Simulation summary

- trigonal CdHg5S3Te3 in P3m1, No. 156: PET-OMAD-S (machine-learned potential) bulk modulus 46 GPa